Simulation summary

1. gas-phase reaction WOCl2 → WCl2 + O: a collision-limit estimate on ωB97M(2)//PBE0-D3(BJ) with Lindemann falloff (remark: not checked against measurements; a ground state's spin is unsure) log10 of the upper limit to the rate constant in s⁻¹ at 300 °C in 100 Pa of N$_{2}$ -53.8
2. bare W(110), reaction [C4H10O3P]* + Mo(PhEt)2 → [C4H10O3P]Mo(PhEt)* + PhEt (Mo(PhEt)2 = bis(ethylbenzene)molybdenum) at a full inhibitor layer of butylphosphonic acid (bound by BuPO3H2 → PC4H10O3* + ½ H2; 5.4 per nm²), less one molecule per cell,, 1.48 nm² cell: rev-vdW-DF2//r2SCAN+rVV10 (remark: not checked against measurements; the reference layer relaxed to a lower form) overall reaction energy, separated reactants to separated products 2.54 eV
3. HfO$_{2}$ in the tetragonal P42/nmc structure with Cd replacing 6.25% of the cations, charge-balanced by vacancies on 3.12% of the O sites, stress-free, one quasi-random Hf30Cd2O62 cell: HSE06 on r2SCAN+rVV10 geometries (remark: the same calculation in r2SCAN+rVV10 missed its lab check; the tetragonal cell is distorted, and is tetragonal only on average) energy difference from the polar Pca2_1 phase, E − E(Pca2_1) 2.2 meV per formula unit
4. A-La$_{2}$O$_{3}$, substitutional Cr on the La site, in its lowest form at each charge: DD-r2SCAN (remark: not checked against measurements) relaxation volume for q = +1, E$_{F}$ at the VBM -1.8 Å3, relaxation volume (charge state +1, electron reservoir at the CBM) -1.3 Å3
5. gas-phase dissociative electron attachment e⁻ + 1,3-C4F6 → CF2CFCCF2⁻ + F, parent molecule: hexafluoro-1,3-butadiene: ωB97M-V//ωB97X-D3(BJ) (remark: not checked against measurements) reaction threshold energy from thermochemistry at 0 K 2.31 eV
6. the gas-phase reaction MoO2HCl → MoO2 + HCl: ωB97M(2)//PBE0-D3(BJ) (remark: not checked against measurements) enthalpy change of the reaction at 298 K 314.9 kJ mol⁻¹
7. RuO$_{2}$(a) → RuO(a) + O(a) on the Ru(0001) surface with a preadsorbed silicon density of 15.7 atoms/nm², 1.02 nm² cell: r2SCAN+rVV10//rev-vdW-DF2 (remark: this method puts whole depositions too far uphill; the layer is metastable) surface reaction energy ΔE, each adsorbate in its own cell -0.57 eV
8. LaCl$_{3}$ surface with (10-10) orientation, top La atom (originally bonded to 8 Cl) carrying 2 H (the surface has 2 Cl fewer), 1.96 nm² cell: r2SCAN+rVV10 atoms-in-molecules (AIM) Bader charge of La 2.10 e, total Bader charge of the ligands -1.27 e, La atom outward displacement -0.24 Å, minimum bond length of the La atom to the surface 2.82 Å, residual coordination number of the La atom to the surface 6
9. gas-phase reaction Te(NiPr2)2 → TeH(NiPr2) + iPrN=CMe2: CCSD(T)//PBE0-D3(BJ) (remark: not checked against measurements) enthalpy of activation, ΔH‡, at T = 298 K for one step 171.3 kJ mol⁻¹
10. c-CCHCH(O)CHCHCH/Rh(211): optB88-vdW//rev-vdW-DF2 (remark: the same calculation in rev-vdW-DF2 missed its lab check) formation energy w.r.t. H$_{2}$O(g) + CH$_{4}$(g) + H$_{2}$(g) 6.04 eV
11. ScPdGa (space group Pnma), r2SCAN structure, axes b < a < c: GGA-PBEsol areal ballistic conductance for transport normal to the (111) plane 0.599 ×10¹⁵ S/m²
12. two-atom system of uncharged K and Zn in free space, lowest electronic state found, relative to the separate atoms: scalar-relativistic r2SCAN (remark: not checked against measurements) energy relative to the separated atoms at R = 3 Å 0.061 eV, energy relative to the separated atoms at R = 3.25 Å -0.071 eV
13. ordered Hf$_{0.5}$Zr$_{0.5}$O$_{2}$ (space group P2$_{1}$), interstitial Mg atom, an ordered alloy: r2SCAN with HSE06 band edges + a polaron self-interaction correction (remark: a lower state may be missing; a charge may not be stable) no-phonon line energy for hole trapping by the defect in charge state +1 4.59 eV, reorganization energy for hole capture by the q = +1 defect 1.10 eV, average vibrational quantum for hole capture by a center of charge +1 59 meV, lower-bound Huang-Rhys factor for capture of a hole by the defect with charge +1 18.5, classical activation barrier to radiationless hole capture at a centre of charge +1 2.79 eV, emission FWHM at 300 K for hole capture in charge state +1 0.66 eV
14. gas-phase electron-impact dissociative ionization Fe(CO)$_{3}$(N$_{2}$) + e⁻ → N$_{2}$⁺ + Fe(CO)$_{3}$ + 2e⁻: r2SCAN-D4//ωB97X-D3(BJ) (remark: not checked against measurements) reaction threshold energy from thermochemistry at 0 K 16.43 eV
15. Cl substituting for Ti at the (011) twin boundary in C54 TiSi$_{2}$, 0.88 solute atoms per nm², with a the shortest axis and c the longest: RPBE (remark: not checked against measurements) minimum E$_{seg}$ with respect to an equivalent bulk TiSi$_{2}$ site (negative if bound) -1.18 eV
16. reaction SnCl(NH$_{2}$)$_{2}$(g) + e⁻ → Sn(NH$_{2}$)$_{2}$(g) + Cl⁻(g): CCSD(T)//ωB97X-D3(BJ) (remark: not checked against measurements) reaction threshold energy from thermochemistry at 0 K -1.52 eV
17. TaN (space group P-62m): r2SCAN + Boltzmann transport with electron-phonon scattering (remark: this method missed its lab check) phonon-limited electrical resistivity along a at 295 K 11.1 μΩ·cm, phonon-limited electrical resistivity along c at 295 K 11.6 μΩ·cm, phonon-limited ρ (295 K, from direction-averaged σ) 11.3 μΩ·cm, carrier mean free path of the electrons at 295 K, as the ρλ product over the electron-phonon resistivity 32.1 nm
18. N$_{2}$/porous h-BN (one molecule, free-standing monolayer, one six-atom ring removed, one H on each of the 6 pore-edge atoms): rev-vdW-DF2 on r2SCAN+rVV10 geometries (remark: r2SCAN+rVV10 missed its lab check on the few such cases measured) adsorption energy E$_{ads}$ in the physisorbed state (negative when bound) -0.099 eV
19. amorphous In-Ga-Zn oxide (In:Ga:Zn = 1:1:2), Zn atom (bonded to 4 O; 1.75 Å from the defect) at an O vacancy (charge +2; the missing O was bonded to 1 In, 1 Ga and 2 Zn; nearest metals Zn at 1.7 Å, In at 2.3 Å, Ga at 2.5 Å, Zn at 3.1 Å and Zn at 3.3 Å): r²SCAN (remark: not checked against measurements; a learned potential made the glass; includes a lasting rearrangement of the glass; without the cell's charged background, about 0.2 eV higher per unit of positive charge; with the core hole its sign may differ) initial-state chemical shift of the Zn 1s binding energy from its mean in the defect-free film 0.15 eV, initial-state ΔBE(Zn 1s) vs. the same atom without the defect 0.35 eV
20. Si3Ge (P-4m2) with Sb on 3.12% of the Ge sites (3.8×10²⁰ cm⁻³), ordered alloy, periodic array of neutral dopants, at the undoped r2SCAN lattice, no spin-orbit coupling: r²SCAN (remark: the same calculation in HSE06 missed its lab check) electron optical mass parallel to c for the rigid-band host at equal carrier concentration 0.362 m_0, m$_{opt}$,⊥c (undoped host, RBA, matched electron concentration) 0.479 m_0
21. beta-Si$_{3}$N$_{4}$, defect pair of a Si vacancy and substitutional O on the N site, in its lowest form at each charge: r²SCAN (remark: not checked against measurements) relaxation volume for q = -3, E$_{F}$ at the VBM 4.2 Å3, relaxation volume (charge state -3, electron reservoir at the CBM) -2.7 Å3, change in formation energy per unit tensile biaxial strain in the (001) plane for charge state -3 with the Fermi level at the valence band maximum -49 meV/%, dE_f/dε for uniaxial stress ∥ [100] (ε > 0 in tension, q = -3, E$_{F}$ = E$_{VBM}$, min. over orientations) -74 meV/%, maximum strain derivative of the defect formation energy over orientations, uniaxial tension along [100], charge state -3, Fermi level at the VBM 45 meV/%
22. bare CoSi2(111), ending in a Si-Co-Si trilayer, etch step HF(g) → F (on 1 Si) + H (on 1 Co and 1 Si) (HF breaking its H-F bond), 1.10 nm² cell: r2SCAN+rVV10 interatomic F-H distance in the activated complex (bond cleaved by the reaction) 1.09 Å, lower bound on the imaginary frequency of the transition state 594 1/cm
23. H/O/TiN(111) with a full O layer on the next-layer N sites and an H:O ratio of 1:3, H sitting on O, reaction Ru(chd)(CO)3 → Ru(chd)(CO)2* + CO (Ru(chd)(CO)3 = tricarbonyl(1,3-cyclohexadiene)ruthenium), 0.93 nm² cell: r2SCAN+rVV10 (remark: not checked against measurements) reaction energy to the adsorbed products, relative to the separated reactants 0.25 eV, overall reaction energy, separated reactants to separated products 0.55 eV, E$_{des}$ of the gaseous product 0.29 eV
24. electron-impact ion-pair formation from gas-phase SO(OH) giving S(OH)⁺ and O⁻: CCSD(T)//ωB97X-D3(BJ) (remark: not checked against measurements) reaction threshold energy from thermochemistry at 0 K 12.93 eV
25. a-In–Ga–Zn–O with cation ratio In:Ga:Zn = 3:1:1, In atom (bonded to 5 O; 3.23 Å from the defect) at interstitial H (charge -1; as H on metal; nearest metals Ga at 1.7 Å, In at 1.8 Å, Zn at 2.7 Å, In at 3.2 Å and In at 3.3 Å): r²SCAN (remark: not checked against measurements; a learned potential made the glass; usually not the lowest form at this charge; without the cell's charged background, about 0.2 eV higher per unit of positive charge; with the core hole its sign may differ) initial-state chemical shift of the In 1s binding energy from its mean in the defect-free film 0.33 eV, initial-state ΔBE(In 1s) vs. the same atom without the defect -0.05 eV
26. Si(001)-(2×1):Cl surface, band of the Si-Cl stretch of Cl bonded to Si (mixed with the Si-Si stretch of Si bonded to three Cl and Si; one mode per cell) at the reacting site after the step SiCl2(g) + Cl* → SiCl3* (at a surface Si atom), 2.4 nm² cell: rev-vdW-DF2 (remark: the product may have lower forms) average interatomic distance in the bonds that stretch 2.063 Å
27. Ga at the Sn site of monolayer SnS in its puckered, phosphorene-type phase (free-standing): r2SCAN+rVV10 (remark: such values missed their lab check) (+/−) level relative to the valence band maximum 0.99 eV, (+/−) level's depth below the conduction band minimum 0.88 eV, (+1/-1) charge transition level relative to the vacuum level -3.96 eV
28. ZrO2 (space group Pca21), C on Zr's site: r²SCAN Bader charge of the C atom in charge state +4 2.34 e, Bader charge of the C atom in charge state +3 2.33 e, Bader charge of the C atom in charge state 0 2.33 e, Bader charge of the C atom in charge state -2 1.21 e
29. alpha-quartz SiO$_{2}$, defect pair of an interstitial F atom and substitutional As on the Si site, charge +1, spin 1/2, about C1 symmetry, nucleus: O with 2 Si at 1.65 Å, 1.93 Å from the atom with the most spin: DD-PBE0 on HSE06 geometries ¹⁷O Fermi contact term -135 MHz, uniaxial hyperfine constant b of the oxygen-17 nucleus (A∥ = a + 2b) -67.2 MHz, ¹⁷O NQCC 7.30 MHz, spin-up minus spin-down electron count in the atom's Voronoi cell 0.388 electrons
30. amorphous HfO2 with 6.7 F per nm², reaction Hf* + 4 F* + 3 Hacac(g) → Hf vacancy + HfF(acac)3(g) + 3 HF(g) at a top Hf atom (originally bonded to 5 F and 1 O), 1.19 nm² cell: HSE06-D3(BJ)//r2SCAN+rVV10 (remark: r2SCAN+rVV10 missed its lab check on which materials etch; one patch of a glass that a learned potential made; the surface is metastable, as it has a lower form) overall reaction energy, normalised to the number of atoms removed 3.74 eV
31. the gas-phase dissociative electron attachment e⁻ + Rh(C5Me5) → Rh + C5Me5⁻: B2GP-PLYP-D3(BJ)//ωB97X-D3(BJ) (remark: not checked against measurements; a ground state's spin is unsure; an atom's spin-orbit lowering may be too small) reaction threshold energy from thermochemistry at 0 K 1.79 eV
32. N vacancy in the near-interface region of Si$_{3}$N$_{4}$ on polar-face Al$_{0.25}$Ga$_{0.75}$N, 1.2 Å into the amorphous Si3N4 from interface 1, the metal face, (0001), of Al0.25Ga0.75N against Si3N4, at a site bonded to 1 Ga + 2 Si: HSE (remark: one site in one model; a metastable level; the glass itself may hold the carrier; this method missed its lab check; includes rebonding) E$_{T}$,vert(+2→+1) − E$_{V}$(Al$_{0.25}$Ga$_{0.75}$N) 2.37 eV, reorganisation energy released in charge state +1 after vertical charge transition from +2 1.66 eV, mass-weighted structural difference between the equilibrium geometries in charge states +2 and +1 7.2 amu^½ Å